Calculated properties

According to HSE06+D3, C4H20B4Cl2N2O6 (space group P-1) (at 0.5 GPa) (remark: doubtful: a label or description may not fit the structure that was computed) has a lattice constant c of 9.001 Å.
According to rVV10, C5H12N2S (space group P21/c) (at 1 GPa) has a lowest optical phonon frequency at Γ (imaginary shown as negative) of 44.42 cm-1.
According to DFT (PBEsol), SiGeS₄ (space group C2, No. 5) has a formation energy from the elements of -0.5 eV per atom.
At the hybrid DFT (HSE06) level, NbLi₃S₂Se₂ (space group Cmm2, No. 35) ((100)-plane biaxial strain: +1.6%, cell clamped out of plane) shows a calculated direct band gap of 3.761 eV.